Sr2PdAu in P21/m, #11 / r2SCAN / electronic DOS at the Fermi energy 0.39 per eV per atom